At the transition-state theory on r2SCAN+rVV10 level, the reaction MoO2Cl2 → MoO2Cl2* (between the inhibitors) at a full inhibitor layer of trimethoxy(propyl)silane (bound by Si(nPr)(OMe)3 → SiC6H15O3* + ½ H2; 1.9 per nm²) on clean Ru(0001) (at a gas pressure of 10 Pa, in a 1.57 nm² simulation cell) (remark: not checked against measurements; from a constrained structure, not a true saddle; the adsorbed precursor is ionized, so this holds only at about one per cell; the inhibitors move aside, over an unknown barrier; the product can fall back, so it assumes a further step that takes 1 s; the top may be a constrained point on the way into the layer; with estimated vibrations) shows a log10 of the net turnover frequency in s⁻¹ at 250 °C, neglecting competing reactions of 3.7, a log10 of the net turnover frequency in s⁻¹ at 400 °C, neglecting competing reactions of 1.3 and a log10 of the net turnover frequency in s⁻¹ at 550 °C, neglecting competing reactions of -1.4.
According to transition-state theory on rev-vdW-DF2//r2SCAN+rVV10, the reaction N-[C2H6ClSi]* + MoCl5 → N-MoCl4* + [C2H6ClSi]Cl at a full inhibitor layer of dichlorodimethylsilane (bound by SiMe2Cl2 + H* → SiC2H6Cl* + HCl; 2.6 per nm²), less one molecule per cell, on non-crystalline Si$_3$N$_4$ with 4.3 surface NH$_2$ and 4.3 surface NH per square nanometer (at a gas pressure of 10 Pa, in a 1.16 nm² simulation cell) (remark: not checked against measurements; a structure isn't fully relaxed; from a constrained structure, not a true saddle; its edge-sharing tetrahedra may be unusually reactive; one patch of a glass that a learned potential made; the final products' energy is unknown; the slab has a lower form; with estimated vibrations) has a log10 of the net turnover frequency in s⁻¹ at 250 °C, neglecting competing reactions of -33.0, a log10 of the net turnover frequency in s⁻¹ at 400 °C, neglecting competing reactions of -26.1 and a log10 of the net turnover frequency in s⁻¹ at 550 °C, neglecting competing reactions of -21.7.
At the transition-state theory on optB88-vdW//r2SCAN+rVV10 level, the reaction [C2H5O]* + Ru(EtCp)2 → EtCp* + [C2H5O]Ru(EtCp) (Ru(EtCp)2 = bis(ethylcyclopentadienyl)ruthenium) at a full inhibitor layer of ethanol (bound by EtOH → C2H5O* + ½ H2; 6.7 per nm²) on bare TiN(100) (1.78 nm² cell, gas at 10 Pa) (remark: not checked against measurements; from a constrained structure, not a true saddle; the final products' energy is unknown; with estimated vibrations) shows a log10 of the net turnover frequency in s⁻¹ at 150 °C, neglecting competing reactions of -95.8, a log10 of the net turnover frequency in s⁻¹ at 250 °C, neglecting competing reactions of -77.8 and a log10 of the net turnover frequency in s⁻¹ at 350 °C, neglecting competing reactions of -65.5.
According to transition-state theory on rev-vdW-DF2//r2SCAN+rVV10, the reaction H2 → H* + H* on clean Cu(100) (at a gas pressure of 10 Pa, in a 1.01 nm² simulation cell) (remark: r2SCAN+rVV10 missed its lab check on barriers; assumes that the H is carried off) has a log10 of the net turnover frequency in s⁻¹ at 150 °C, neglecting competing reactions of -1.6, a log10 of the net turnover frequency in s⁻¹ at 250 °C, neglecting competing reactions of -0.8, a log10 of the net turnover frequency in s⁻¹ at 350 °C, neglecting competing reactions of -0.1 and a log10 of the net turnover frequency in s⁻¹ at 450 °C, neglecting competing reactions of 0.3.
According to transition-state theory on optB88-vdW//r2SCAN+rVV10, the reaction O-H* + Ru(acac)2(CO)2 → O-Ru(acac)(CO)2* + Hacac (Ru(acac)2(CO)2 = bis(acetylacetonato)dicarbonylruthenium) at a full inhibitor layer of acetic acid (bound by AcOH + OH* → C2H3O2* + H2O; 3.4 per nm²) on amorphous SiO$_2$ surface bearing 4.1 OH groups per nm² (at a gas pressure of 10 Pa, in a 1.45 nm² simulation cell) (remark: not checked against measurements; crowded by its periodic images; from a constrained structure, not a true saddle; one patch of a glass that a learned potential made; other bonds change too; the slab has a lower form; with estimated vibrations) has a log10 of the net turnover frequency in s⁻¹ at 150 °C, neglecting competing reactions of -15.5, a log10 of the net turnover frequency in s⁻¹ at 250 °C, neglecting competing reactions of -12.6 and a log10 of the net turnover frequency in s⁻¹ at 350 °C, neglecting competing reactions of -11.3.
At the transition-state theory on rev-vdW-DF2//r2SCAN+rVV10 level, the reaction C5H7O2* + H2O → Hacac + OH* at a full inhibitor layer of acetylacetone (enol) (bound by Hacac + OH* → C5H7O2* + H2O; 3.1 per nm²) on amorphous Ta2O5 with 4.7 OH per nm² (1.27 nm² cell, gas at 10 Pa) (remark: r2SCAN+rVV10 missed its lab check on layers' densities and losses; one patch of a glass that a learned potential made; the loss may only thin the layer; the slab has a lower form; the top comes before the co-reactant splits; with estimated vibrations) shows a log10 of the net turnover frequency in s⁻¹ at 150 °C, neglecting competing reactions of -1.6, a log10 of the net turnover frequency in s⁻¹ at 250 °C, neglecting competing reactions of 0.1, a log10 of the net turnover frequency in s⁻¹ at 350 °C, neglecting competing reactions of 0.9 and a log10 of the net turnover frequency in s⁻¹ at 450 °C, neglecting competing reactions of 1.1.
At the transition-state theory on optB88-vdW//r2SCAN+rVV10 level, the reaction C6H13* + H2 → C6H14 + H* at a full inhibitor layer of hexanethiol (bound by HexSH → C6H13* + S* + ½ H2; 2.6 per nm²) on clean Mo(110) (at a gas pressure of 10 Pa, in a 1.54 nm² simulation cell) (remark: r2SCAN+rVV10 missed its lab check on layers' densities and losses; the loss may only thin the layer) shows a log10 of the net turnover frequency in s⁻¹ at 150 °C, neglecting competing reactions of 0.1, a log10 of the net turnover frequency in s⁻¹ at 250 °C, neglecting competing reactions of 0.6, a log10 of the net turnover frequency in s⁻¹ at 350 °C, neglecting competing reactions of 0.9 and a log10 of the net turnover frequency in s⁻¹ at 450 °C, neglecting competing reactions of 1.2.
At the transition-state theory on r2SCAN+rVV10 level, the reaction Si-H* + RuCpEt(CO)2 → Si-RuEt(CO)2* + CpH (RuCpEt(CO)2 = dicarbonyl(cyclopentadienyl)(ethyl)ruthenium) on H/Si(100)-(2×1) at one H per dimer atom (at a gas pressure of 10 Pa, in a 1.18 nm² simulation cell) (remark: this method missed its lab check on sticking probabilities) shows a log10 of the net turnover frequency in s⁻¹ at 150 °C, neglecting competing reactions of -16.5, a log10 of the net turnover frequency in s⁻¹ at 250 °C, neglecting competing reactions of -13.4, a log10 of the net turnover frequency in s⁻¹ at 350 °C, neglecting competing reactions of -11.3 and a log10 of the net turnover frequency in s⁻¹ at 450 °C, neglecting competing reactions of -9.7.
At the transition-state theory on rev-vdW-DF2//r2SCAN+rVV10 level, the reaction MoO2Cl2 → MoO2Cl* + Cl* at a full inhibitor layer of butanethiol (bound by BuSH → C4H9* + S* + ½ H2; 2.7 per nm²), less one molecule per cell, on bare W(110) (1.48 nm² cell, gas at 10 Pa) (remark: not checked against measurements; an upper limit; with estimated vibrations) shows a log10 of the net turnover frequency in s⁻¹ at 250 °C, neglecting competing reactions of 4.2, a log10 of the net turnover frequency in s⁻¹ at 400 °C, neglecting competing reactions of 4.2 and a log10 of the net turnover frequency in s⁻¹ at 550 °C, neglecting competing reactions of 4.1.
At the transition-state theory on HSE06-D3(BJ)//r2SCAN+rVV10 level, the reaction O-H* + Hf(MeCp)2Me(OMe) → O-Hf(MeCp)2(OMe)* + CH4 (Hf(MeCp)2Me(OMe) = methoxo(methyl)bis(methylcyclopentadienyl)hafnium) at a full inhibitor layer of butanethiol (bound by BuSH + OH* → C4H9S* + H2O; 3.3 per nm²), less one molecule per cell, on amorphous HfO2 with 6.7 OH per nm² (1.19 nm² cell, gas at 10 Pa) (remark: not checked against measurements; one patch of a glass that a learned potential made; with estimated vibrations) shows a log10 of the net turnover frequency in s⁻¹ at 150 °C, neglecting competing reactions of -0.5, a log10 of the net turnover frequency in s⁻¹ at 250 °C, neglecting competing reactions of -1.4 and a log10 of the net turnover frequency in s⁻¹ at 350 °C, neglecting competing reactions of -2.1.
According to transition-state theory on optB88-vdW//r2SCAN+rVV10, the reaction [C6H6N]* + Ru(EtCp)2 → EtCp* + [C6H6N]Ru(EtCp) (Ru(EtCp)2 = bis(ethylcyclopentadienyl)ruthenium) at a full inhibitor layer of aniline (bound by aniline + OH* → C6H6N* + H2O; 4.5 per nm²) on amorphous Al$_2$O$_3$ surface bearing 7.2 OH groups per nm² (at a gas pressure of 10 Pa, in a 1.11 nm² simulation cell) (remark: not checked against measurements; a surface atom is drawn up, over an unknown barrier; an inhibitor lifts off the surface, over an unknown barrier; from a constrained structure, not a true saddle; one patch of a glass that a learned potential made; the final products' energy is unknown; the slab has a lower form; with estimated vibrations) has a log10 of the net turnover frequency in s⁻¹ at 150 °C, neglecting competing reactions of -61.3, a log10 of the net turnover frequency in s⁻¹ at 250 °C, neglecting competing reactions of -50.1 and a log10 of the net turnover frequency in s⁻¹ at 350 °C, neglecting competing reactions of -42.4.
According to transition-state theory on rev-vdW-DF2//r2SCAN+rVV10, the reaction O-[C5H13O2Si]* + MoCl5 → O-MoCl4* + [C5H13O2Si]Cl* at a full inhibitor layer of trimethoxy(propyl)silane (bound by Si(nPr)(OMe)3 + H* → SiC5H13O2* + CH4O; 2.0 per nm²), less one molecule per cell, on amorphous TiO$_2$ surface bearing 4.1 OH groups per nm² (at a gas pressure of 10 Pa, in a 1.46 nm² simulation cell) (remark: not checked against measurements; from a constrained structure, not a true saddle; one patch of a glass that a learned potential made; the product can fall back, so it assumes a further step that takes 1 s; the true top may be higher; with estimated vibrations) has a log10 of the net turnover frequency in s⁻¹ at 250 °C, neglecting competing reactions of -3.5, a log10 of the net turnover frequency in s⁻¹ at 400 °C, neglecting competing reactions of -5.8 and a log10 of the net turnover frequency in s⁻¹ at 550 °C, neglecting competing reactions of -7.3.
At the transition-state theory on r2SCAN+rVV10 level, the reaction Hf(NMe2)4 → Hf(NMe2)3* + NMe2* (Hf(NMe2)4 = tetrakis(dimethylamido)hafnium) at a full inhibitor layer of acetylacetone (enol) (bound by Hacac + OH* → C5H7O2* + H2O; 2.8 per nm²) on Cu$_2$O(100) slab with 5.6 bridge-bonded OH per nm² (native Cu oxide model) (at a gas pressure of 10 Pa, in a 1.43 nm² simulation cell) (remark: not checked against measurements; a higher saddle may lie on the way; an unconfirmed saddle; in the adsorbed product the ligand only bridges to the surface; the product can fall back, so it assumes a further step that takes 1 s; with estimated vibrations) shows a log10 of the net turnover frequency in s⁻¹ at 150 °C, neglecting competing reactions of -37.8, a log10 of the net turnover frequency in s⁻¹ at 250 °C, neglecting competing reactions of -34.1 and a log10 of the net turnover frequency in s⁻¹ at 350 °C, neglecting competing reactions of -31.6.